{"compound": "SrAl4O7", "space_group": "C2/c", "system": "Hf substituting for Sr, 1 in 4", "method": "AM05", "remark": "doubtful: it includes the strain energy of another functional's geometry", "substitutional energy [eV]": 5.1}
{"compound": "Nb2Tl5S4Cl9", "space_group": "Immm", "system": "Cd substituting for Tl (6-fold site), 1 in 10", "method": "SevenNet-l3i5 (machine-learned potential)", "substitutional energy [eV]": 0.2}
{"compound": "orthorhombic BaZn5", "space_group": "Cmcm", "system": "point defect La_Ba, 1 in 4", "method": "r2SCAN+D3(BJ)-ATM", "substitutional energy [eV]": -0.4}
{"compound": "orthorhombic La2Pd3TiGe4", "space_group": "C222", "system": "point defect Pt_Pd (5-fold site), 1 in 9", "method": "optB88-vdW", "remark": "doubtful: it includes the strain energy of another functional's geometry", "substitutional energy [eV]": -0.3}
{"compound": "tetragonal UIr2Si2", "space_group": "I4/mmm", "system": "point defect Sr_U, 1 in 6", "method": "PBEsol", "substitutional energy [eV]": -0.1}
{"compound": "rhombohedral YPt3Ga3", "space_group": "R-3", "system": "point defect Gd_Y, 1 in 4", "method": "r²SCAN", "substitutional energy [eV]": 0.3}
{"compound": "monoclinic Ga2AlN3", "space_group": "Pm", "system": "point defect Hg_Al (site 2 of 2), 1 in 8", "method": "HSE06", "remark": "doubtful: it includes the strain energy of another functional's geometry", "substitutional energy [eV]": 7.7}
{"compound": "tetragonal CuGaSiSe4", "space_group": "I-4", "system": "point defect Zn_Ga, 1 in 5", "method": "PET-MAD-S 1.6 (machine-learned potential)", "substitutional energy [eV]": 0.2}
{"compound": "δ′-Ti2N", "space_group": "I41/amd", "system": "point defect Zr_Ti, 1 in 20", "method": "HSE06", "substitutional energy [eV]": 0.5}
{"compound": "ZrPd6Ga", "space_group": "P4/mmm", "system": "In substituting for Pd (next to 2 Ga, 8 Pd and 2 Zr), 1 in 24", "method": "r²SCAN", "remark": "doubtful", "substitutional energy [eV]": 0.0}
{"compound": "BeCu2SnSe4", "space_group": "I-4", "system": "Ga substituting for Sn, 1 in 4", "method": "r²SCAN", "substitutional energy [eV]": -0.6}
{"compound": "rhombohedral Mg9LaY2", "space_group": "R-3m", "system": "point defect K_La, 1 in 4", "method": "HSE06", "substitutional energy [eV]": 1.3}
{"compound": "tetragonal CoSn2", "space_group": "I4/mcm", "system": "point defect Sb_Sn, 1 in 16", "method": "r2SCAN+rVV10", "substitutional energy [eV]": 0.2}
{"compound": "rhombohedral CrGa4", "space_group": "R-3m", "system": "point defect Co_Cr, 1 in 5", "method": "PET-OMat-S (machine-learned potential)", "substitutional energy [eV]": -0.2}
{"compound": "1T'-TaTe2", "system": "point defect Bi_Te (site 3 of 3), 1 in 18", "method": "rVV10", "substitutional energy [eV]": 1.2}
{"compound": "monoclinic Y2ScIn3Se6", "space_group": "C2/m", "system": "point defect Ca_Y, 1 in 6", "method": "r²SCAN", "remark": "doubtful", "substitutional energy [eV]": 0.9}
{"compound": "monoclinic ordered Cd0.25Zn0.75O", "space_group": "P21", "system": "point defect F_O (site 1 of 4), 1 in 16", "method": "MS-PBEl", "remark": "doubtful: it includes the strain energy of another functional's geometry", "substitutional energy [eV]": -0.4}
{"compound": "tetragonal HfCoIn5", "space_group": "P4/mmm", "system": "point defect Cd_In (12-fold site), 1 in 20", "method": "LDA", "remark": "doubtful: it includes the strain energy of another functional's geometry", "substitutional energy [eV]": -0.3}
{"compound": "hexagonal Ag6InSb", "space_group": "P-6m2", "system": "point defect Cd_Ag (site 1 of 2), 1 in 18", "method": "r²SCAN", "remark": "doubtful", "substitutional energy [eV]": 0.1}
{"compound": "monoclinic Fe5Al", "space_group": "C2/m", "system": "point defect Pt_Fe (next to 8 Fe), 1 in 20", "method": "HSE06", "remark": "doubtful: it includes the strain energy of another functional's geometry", "substitutional energy [eV]": -1.1}
{"compound": "cubic Laves phase TaCo2", "system": "point defect Rh_Co, 1 in 16", "method": "PBEsol", "substitutional energy [eV]": 0.1}
{"compound": "monoclinic Sn3O4", "space_group": "P21/c", "system": "point defect As_O (site 1 of 2), 1 in 16", "method": "r2SCAN+D3(BJ)", "substitutional energy [eV]": 5.5}
{"compound": "trigonal Sn5Ge2Si5", "space_group": "P3m1", "system": "point defect Al_Si (site 5 of 5), 1 in 15", "method": "r²SCAN", "substitutional energy [eV]": -0.4}
{"compound": "cubic MnHfF6", "space_group": "Fm-3m", "system": "point defect Y_Hf, 1 in 4", "method": "r²SCAN", "remark": "doubtful", "substitutional energy [eV]": 0.5}
{"compound": "AlB2-type TiB2", "space_group": "P6/mmm", "system": "point defect Re_Ti, 1 in 8", "method": "r2SCAN+SOC", "substitutional energy [eV]": 3.4}
{"compound": "hexagonal GeSb4Te7", "space_group": "P-3m1", "system": "Si substituting for Sb (site 1 of 2), 1 in 16", "method": "LDA", "remark": "doubtful: it includes the strain energy of another functional's geometry", "substitutional energy [eV]": 0.3}
{"compound": "tetragonal TiS2", "space_group": "I41/amd", "system": "point defect I_S, 1 in 16", "method": "PET-OMAD-S+D3(BJ) (machine-learned potential)", "substitutional energy [eV]": 0.3}
{"compound": "monoclinic ordered BeSiP1.5As0.5", "space_group": "C2", "system": "point defect Sn_Si, 1 in 16", "method": "r²SCAN", "remark": "doubtful: the cell isn't fully relaxed", "substitutional energy [eV]": 0.8}
{"compound": "monoclinic Y5Ir3", "space_group": "Cc", "system": "point defect Lu_Y (5-fold site), 1 in 20", "method": "r²SCAN", "substitutional energy [eV]": -0.1}
{"compound": "trigonal TiPt4S3Se7", "space_group": "P3m1", "system": "point defect As_S (site 1 of 3), 1 in 9", "method": "r²SCAN", "remark": "doubtful: it includes the strain energy of another functional's geometry", "substitutional energy [eV]": 0.5}
{"compound": "tetragonal Zr4FeCo", "space_group": "I422", "system": "point defect Hf_Zr, 1 in 16", "method": "r²SCAN", "substitutional energy [eV]": -0.1}
{"compound": "trigonal ordered Sn1.5Si5.5C", "space_group": "P3m1", "system": "point defect Mg_Sn (site 1 of 3), 1 in 9", "method": "PET-OMat-S (machine-learned potential)", "substitutional energy [eV]": 0.1}